Within DFT-PBEsol, Fr2CuF5 (P4/mmm) (remark: doubtful) is found to have a bulk modulus K of 24 GPa.

Within MACE-MPA-0 (machine-learned potential), CuCoP (F-43m) is found to have a bulk modulus K of 171 GPa.